DFT results

vdW-DF3-opt2 gives alpha-As2Te3 a calculated minimum direct band gap of 0.41 eV. When it is measured, the band gap is 1.0 eV (monoclinic, 0 K).
DFT (r2SCAN) predicts that Ge4Li2MgNb4Ru4 (P-42m) (temperature: 300) has a c-axis phonon thermal conductivity κph at T = 300 K (Boltzmann transport equation, r²SCAN meta-GGA) of 14.09 W/(m·K) and a r2SCAN gain in phonon thermal conductivity at 300 K with all elements monoisotopic of 6.2 %.